formula, space group, functional, result
SrZnSb₂, Pnma, r²SCAN+rVV10, mean Bader effective charge QB of Sr 1.40 e; mean Bader effective charge QB of Zn 0.28 e; mean Bader effective charge QB of Sb -0.84 e
Ba₂Pd₁₂Sn₇, P3̄, DFT (r2SCAN), mean Bader effective charge QB of Ba 1.25 e; mean Bader effective charge QB of Pd -0.50 e; mean Bader effective charge QB of Sn 0.49 e
RbCuF5, P4/mmm, DFT (r2SCAN), mean Bader effective charge QB of Rb 0.95 e; mean Bader effective charge QB of Cu 1.84 e; mean Bader effective charge QB of F -0.56 e
Zn(BF₄)₂ (zinc fluoroborate), C2/m, r²SCAN+rVV10, mean Bader effective charge QB of Zn 1.57 e; mean Bader effective charge QB of B 2.52 e; mean Bader effective charge QB of F -0.82 e
Y₃NiPt₂Zn₃, P6̄2m, DFT (r2SCAN), mean Bader effective charge QB of Y 1.71 e; mean Bader effective charge QB of Ni -0.93 e; mean Bader effective charge QB of Pt -1.84 e; mean Bader effective charge QB of Zn -0.18 e
Cs5BiMo4O16, C2/c, DFT (r2SCAN), mean Bader effective charge QB of Cs 0.90 e; mean Bader effective charge QB of Bi 2.08 e; mean Bader effective charge QB of Mo 2.67 e; mean Bader effective charge QB of O -1.08 e
CsMnNpCl₆, Imma, r²SCAN+U, mean Bader effective charge QB of Cs 0.92 e; mean Bader effective charge QB of Mn 1.47 e; mean Bader effective charge QB of Np 2.13 e; mean Bader effective charge QB of Cl -0.75 e
hexagonal gallium(III) phosphide, -, DFT (r2SCAN), mean Bader effective charge QB of Ga 0.92 e; mean Bader effective charge QB of P -0.92 e
Mg₅WIr₆, Immm, DFT (r2SCAN), mean Bader effective charge QB of Mg 1.62 e; mean Bader effective charge QB of W 1.26 e; mean Bader effective charge QB of Ir -1.56 e
Zr2FeCu, P4/mmm, DFT (r2SCAN), mean Bader effective charge QB of Zr 1.25 e; mean Bader effective charge QB of Fe -1.26 e; mean Bader effective charge QB of Cu -1.24 e
SrPd₆As₄, P6̄m2, DFT (r2SCAN), mean Bader effective charge QB of Sr 1.39 e; mean Bader effective charge QB of Pd -0.14 e; mean Bader effective charge QB of As -0.14 e
CuTiF6, I4/mmm, r²SCAN+U, mean Bader effective charge QB of Cu 1.55 e; mean Bader effective charge QB of Ti 2.61 e; mean Bader effective charge QB of F -0.69 e
LuTiO₃Cl, C2/m, DFT (r2SCAN), mean Bader effective charge QB of Lu 2.21 e; mean Bader effective charge QB of Ti 2.34 e; mean Bader effective charge QB of O -1.26 e; mean Bader effective charge QB of Cl -0.77 e
Fe₈Ge, I4/mmm, DFT (r2SCAN), mean Bader effective charge QB of Fe 0.05 e; mean Bader effective charge QB of Ge -0.42 e
K₃Y₂US₆, C2/m, r²SCAN+rVV10, mean Bader effective charge QB of K 0.80 e; mean Bader effective charge QB of Y 2.02 e; mean Bader effective charge QB of U 1.94 e; mean Bader effective charge QB of S -1.40 e
Ba₂MgAu₃Sb₄, P4̄m2, r²SCAN+rVV10, mean Bader effective charge QB of Ba 1.33 e; mean Bader effective charge QB of Mg 1.55 e; mean Bader effective charge QB of Au -0.79 e; mean Bader effective charge QB of Sb -0.46 e
BaIn2Sn4, Cmmm, DFT (r2SCAN), mean Bader effective charge QB of Ba 1.32 e; mean Bader effective charge QB of In -0.08 e; mean Bader effective charge QB of Sn -0.29 e
NbRh₄Pt₄, I4/mmm, DFT (r2SCAN), mean Bader effective charge QB of Nb 1.69 e; mean Bader effective charge QB of Rh 0.00 e; mean Bader effective charge QB of Pt -0.43 e
TaCoRuPt, Pmmm, DFT (r2SCAN), mean Bader effective charge QB of Ta 1.54 e; mean Bader effective charge QB of Co 0.09 e; mean Bader effective charge QB of Ru -0.46 e; mean Bader effective charge QB of Pt -1.16 e
CsPaO₃, Pm3̄m, DFT (r2SCAN), mean Bader effective charge QB of Cs 0.82 e; mean Bader effective charge QB of Pa 2.95 e; mean Bader effective charge QB of O -1.26 e
Sr₈PtAu₂, C2/m, DFT (r2SCAN), mean Bader effective charge QB of Sr 0.97 e; mean Bader effective charge QB of Pt -2.77 e; mean Bader effective charge QB of Au -2.48 e
Nd₂Co₂Al, Immm, DFT (r2SCAN), mean Bader effective charge QB of Nd 1.21 e; mean Bader effective charge QB of Co -1.30 e; mean Bader effective charge QB of Al 0.20 e
FeCo4Pt3, Immm, DFT (r2SCAN), mean Bader effective charge QB of Fe 0.86 e; mean Bader effective charge QB of Co 0.35 e; mean Bader effective charge QB of Pt -0.76 e
V₃FeAs₄, Pm, DFT (r2SCAN), mean Bader effective charge QB of V 1.13 e; mean Bader effective charge QB of Fe 0.58 e; mean Bader effective charge QB of As -0.99 e
Sr₄AgIn, C2/c, DFT (r2SCAN), mean Bader effective charge QB of Sr 1.13 e; mean Bader effective charge QB of Ag -1.85 e; mean Bader effective charge QB of In -2.67 e
Y₃Sc₃NiTe₂, P6̄2m, DFT (r2SCAN), mean Bader effective charge QB of Y 1.28 e; mean Bader effective charge QB of Sc 0.94 e; mean Bader effective charge QB of Ni -3.01 e; mean Bader effective charge QB of Te -1.83 e
K₆PbF₈, R3̄, DFT (r2SCAN), mean Bader effective charge QB of K 0.88 e; mean Bader effective charge QB of Pb 1.53 e; mean Bader effective charge QB of F -0.85 e
C₃₀H₁₅IN₉, P1, r²SCAN+rVV10, mean Bader effective charge QB of C 0.31 e; mean Bader effective charge QB of H 0.11 e; mean Bader effective charge QB of N -1.27 e; mean Bader effective charge QB of I 0.25 e
Co₂Rh₃Pt₃, Pmmm, DFT (r2SCAN), mean Bader effective charge QB of Co 0.65 e; mean Bader effective charge QB of Rh -0.02 e; mean Bader effective charge QB of Pt -0.42 e
Ti₆IrBi₂, P6̄2m, DFT (r2SCAN), mean Bader effective charge QB of Ti 1.07 e; mean Bader effective charge QB of Ir -2.97 e; mean Bader effective charge QB of Bi -1.71 e
Cs₂Cu₂CrTe₄, C2/m, r²SCAN+rVV10, mean Bader effective charge QB of Cs 0.73 e; mean Bader effective charge QB of Cu 0.20 e; mean Bader effective charge QB of Cr 1.06 e; mean Bader effective charge QB of Te -0.73 e
SrLaNi₈B₂, P6/mmm, DFT (r2SCAN), mean Bader effective charge QB of Sr 1.25 e; mean Bader effective charge QB of La 1.42 e; mean Bader effective charge QB of Ni -0.25 e; mean Bader effective charge QB of B -0.33 e